Calculated properties

gas-phase reaction Mo(EtCp)2H2 + H2 → Mo(EtCp)H3 + EtCpH by CCSD(T)//PBE0-D3(BJ) (remark: not checked against measurements; a ground state's spin is unsure) -> enthalpy of reaction at 298 K 353.2 kJ mol⁻¹
gas-phase ion-pair formation e⁻ + GaMe(OtBu) → Ga(OtBu)⁺ + CH3⁻ + e⁻ by B2GP-PLYP-D3(BJ)//ωB97X-D3(BJ) (remark: not checked against measurements) -> thermochemical reaction threshold ΔE(0 K) 9.69 eV
C2H6/Cl/Si0.5Ge0.5(100)-(2×1) with 1 ML Cl, i.e. one Cl per surface dimer atom, not dissociated, surface concentration 0.82E14 cm-2 by HSE06-D3//r2SCAN+rVV10 (remark: not checked against measurements; one random arrangement of the alloy) -> E_ad (negative values indicate attraction to the surface) -0.18 eV
the gas-phase reaction WCl6 + HF → WFCl5 + HCl by PBE0-D3(BJ) -> enthalpy of reaction at 298 K -18.0 kJ mol⁻¹, reaction entropy ΔS_r (298 K, 1 bar) 18 J/(mol K)
2D GeSe (monolayer, SnS prototype), ε_zigzag = +4%, armchair axis fixed, relaxed from a polar configuration by r2SCAN+rVV10 (remark: not checked against measurements) -> calculated band-gap energy 1.76 eV
one Cu atom on a perfect, vacancy-free 1H-WS2 ML sheet (freestanding) by HSE06+rVV10 on r2SCAN+rVV10 geometries (remark: not checked against measurements) -> through-plane migration barrier across the sheet from the landing site 4.62 eV
HCOOH adsorbed on the Ni(111) surface by rev-vdW-DF2 (remark: this method missed its lab check on binding energies) -> Gibbs free energy change on adsorption (harmonic) at 200 °C and 10 Pa 0.53 eV, Gibbs free energy change on adsorption (harmonic) at 300 °C and 10 Pa 0.77 eV, Gibbs free energy change on adsorption (harmonic) at 400 °C and 10 Pa 1.01 eV
Ga DB (As_2O back-bonded) near Al2O3/GaAs(001) with Ga termination, 0.8 Å into the GaAs from interface 1, the upper cation-terminated (001) face of GaAs against Al2O3, total charge 0, reaction: Ga• + HF → Ga-F + H by HISS (remark: one path at one site in one model; the released atom ends up bonded, not free; an end point may not be fully relaxed; not checked against measurements) -> initial-state energy on the reaction path, measured from the bare neutral dangling bond and isolated HF 0.07 eV, apparent reaction barrier measured from the isolated neutral dangling bond and gaseous HF 0.11 eV, relative energy of the final state (zero: separated neutral dangling bond and HF gas molecule) -1.03 eV, asymptotic reaction energy (separated reactants to separated products) 0.02 eV